Simulation summary

triclinic BaP8 in P-1, point defect Ge_P, site 2i at 0.1 0.73 0.96, in the growth that favours it most by r2SCAN with HSE06 band edges → formation energy (EF = Eg/2) 0.64 eV
orthorhombic PuSi in Pnma, (100) face, terminated by Pu over Si by r2SCAN meta-GGA → surface formation energy 1.5 J m⁻²
hexagonal Ti3Al in P63/mmc, diffusion of interstitial Ti, path: the easiest by r2SCAN on a learned potential's paths → migration barrier Em 1.26 eV
olivine-type Mg2GeSe4, point defect N_Se, site 4c at 0.07 0.25 0.75 by r2SCAN with HSE06 band edges (remark: further charges may be stable) → luminescence band width at room temperature for capture of an electron by the defect with charge 0 0.46 eV
MoxW1−xS2 (x = 0.744) in R3m, disordered solid solution by HSE06 hybrid DFT → Ec(k ≈ (0.18, 0.18, 0)) − E_VBM 1.52 eV
Ba9Sn3N2 in P-3m1, (0001) surface, ending in Sn over 3 Ba by r2SCAN meta-GGA → work function 2.5 eV
chalcopyrite CdGeP2 in I-42d, point defect P_Ge by r2SCAN with HSE06 band edges → N_unpaired (q = +1) 0.00, N_unpaired (q = 0) 1, N_unpaired (q = -1) 0.00
Ni1.833Zn1.167V2O8 in Cmce, disordered solid solution by r2SCAN+U → mixing energy 0.4 meV/atom, solid-solution interaction parameter W 0.008 eV per shared site, ρ_calc 4.88 g/cm3, relative volume of mixing ΔV_mix/V_Vegard 0.0 %
CuP2Se in Pbca by HSE06 hybrid DFT → calculated energy band gap of an isolated layer 1.93 eV
ZnMn2Te4 in Fd-3m, (110) surface, ending in ZnMnTe2 over Te and, on the other side, ending in Te over Mn by r2SCAN+rVV10 → average surface formation energy 0.55 J m⁻², isotropic part of the mean tensile surface stress 0.3 N/m
TiO2-II in Pbcn, (110) face, terminated by O over Ti by r2SCAN meta-GGA → offset of occupied surface levels above the VB edge 0.16 eV, scalar surface stress ½ Tr f (positive if tensile) -2.3 N/m
palmierite-type Ba3(PO4)2, point defect Cl_O, site 6c at 0 0 0.33 by r2SCAN with HSE06 band edges (remark: further charges may be stable) → photoluminescence linewidth at room temperature for recombination of a valence-band hole with the defect in charge state -1 0.92 eV
TlPt2Se3 in P-3m1, Br on Se's site, in the growth that favours it most by r2SCAN with HSE06 band edges (remark: further charges may be stable) → defect formation energy ΔHD,q (q = +1, EF = EV) 0.80 eV, defect formation energy ΔHD,q (q = 0, EF = EV) 1.39 eV
monoclinic Y5Ru2O12 in C2/m, (100) face, terminated by Y over Y and 2 O by r2SCAN meta-GGA → outward relaxation of surface Y atoms relative to the slab center -0.31 angstrom
La3CuSiS7 in P63, S vacancy, site 6c at 0.12 0.59 0.28, in the growth that favours it most by r2SCAN with HSE06 band edges (remark: further charges may be stable) → defect formation energy ΔHD,q (q = +2, EF = EV) -1.16 eV, defect formation energy ΔHD,q (q = +1, EF = EV) 0.39 eV, defect formation energy ΔHD,q (q = 0, EF = EV) 1.46 eV
hexagonal CaCuAs in P63/mmc, point defect Ge_As, in the growth that favours it most by r2SCAN with HSE06 band edges → defect formation energy ΔHD,q (q = 0, EF = EV) -0.04 eV, defect formation energy ΔHD,q (q = -1, EF = EV) -0.04 eV